[GW (G₀W₀@LDA)] tetragonal BiOBr (P4/nmm), +2.4% biaxial strain in the (001) plane: calculated band gap = 3.0 eV; vs measured: unstrained BiOBr (P4/nmm): band gap 2.75 eV